DFT results

non-crystalline In-Ga oxide of metal composition In:Ga = 1:5, O atom (neighbours Ga at 1.87 Å (which has 4 O), Ga at 1.89 Å (4 O), In at 2.11 Å (5 O); 2.23 Å from the defect) at an O vacancy (charge 0; the missing O was bonded to 3 Ga; nearest metals Ga at 1.5 Å, Ga at 1.6 Å, Ga at 2.3 Å, In at 3.1 Å and Ga at 3.4 Å), 1 eV broadening, energies calibrated against the measured ZnO peak
functional: LAK with a full core hole on r2SCAN geometries
remark: such values missed their lab check; a learned potential made the glass
X-ray absorption onset E_onset at the O K edge (0.25 Mb criterion): 532.03 eV
spectral centroid Ec of the oxygen K-edge absorption in the range 528 to 548 eV: 538.75 eV
O K-edge XANES peak energy (peak 1 of 4): 532.9 eV
energy of the 2nd of 4 peaks in the O K-edge XANES: 536.3 eV
position of the 3rd of 4 oxygen K-edge X-ray absorption peaks: 543.0 eV
position of the 4th of 4 absorption peaks at the O K edge: 545.6 eV

amorphous In-Ga-Zn oxide (In:Ga:Zn = 1:1:4), Zn atom (bonded to 4 O; 2.35 Å from the defect) at an O vacancy holding one H (charge -1; as H on metal; the missing O was bonded to 1 In and 2 Zn; nearest metals Zn at 1.6 Å, Zn at 1.8 Å, In at 1.8 Å, Zn at 2.8 Å and In at 2.9 Å)
functional: r2SCAN
remark: not checked against measurements; a learned potential made the glass; metals trap two of the electrons, and in HSE06 such forms are almost never as stable as charge +1; without the cell's charged background, about 0.2 eV higher per unit of positive charge; with the core hole its sign may differ
Zn 1s binding energy shift without final-state effects, relative to the Zn average in the defect-free film: -0.30 eV
change in the atom's initial-state Zn 1s binding energy on introducing the defect: -0.33 eV

non-crystalline In-Zn oxide of metal composition In:Zn = 5:1, In atom (with a share of the trapped electrons; neighbours O at 2.11, 2.17, 2.17 and 2.62 Å; nearest metal In at 2.78 Å; 3.29 Å from the defect) at interstitial H (charge -1; as a hydroxyl; nearest metals In at 2.7 Å, In at 2.7 Å, In at 2.9 Å, In at 3.3 Å and In at 3.3 Å)
functional: r2SCAN ΔSCF
remark: not checked against measurements; a learned potential made the glass; metals trap two of the electrons, and in HSE06 such forms are almost never as stable as charge +1; includes a lasting rearrangement of the glass; without the cell's charged background, about 0.2 eV higher per unit of positive charge
In 3d core-level shift (CLS) from the mean In binding energy in the pristine film: -0.33 eV

W [Im-3m, no. 229], Ru solute atom at the (110) surface, substitutional Ru on a mid-terrace top-layer W site of unreconstructed vicinal (5 4 -1), 11.6 Å wide terraces, one Ru every 8.2 Å along the [1-11] step direction
functional: PBEsol
remark: converged only to about 0.04 eV
WF shift vs. the pristine surface: -0.01 eV